We ran r²SCAN on a Ga atom (bonded to 5 O; 3.86 Å from the defect) at an O vacancy (charge +2; the missing O was bonded to 2 Ga and 1 Zn; nearest metals Zn at 1.8 Å, Ga at 2.0 Å, Ga at 2.4 Å, Ga at 3.0 Å and Zn at 3.2 Å) in Ga-Zn-O in the amorphous phase (Ga:Zn at. ratio 1:1) (remark: not checked against measurements; a learned potential made the glass; without the cell's charged background, about 0.2 eV higher per unit of positive charge; with the core hole its sign may differ) and found that its initial-state Ga 1s binding-energy shift (relative to its element's mean in the defect-free film) is 0.04 eV and its initial-state Ga 1s binding-energy shift (relative to the same atom without the defect) is -0.12 eV.
We ran DD-PBE0 on HSE06 geometries on a pair made of an yttrium atom occupying a lanthanum lattice site and a nitrogen atom occupying an oxygen lattice site in hexagonal La₂O₃ (defect charge 0, S = 1/2, O position (6 × La, d_avg = 2.73 Å), ~Cs point symmetry) and found that its net spin on all the La atoms is 0.04 electrons, its net spin on all the N atoms is 0.89 electrons, its net spin on all the O atoms is 0.07 electrons and its net spin on all the Y atoms is 0.00 electrons.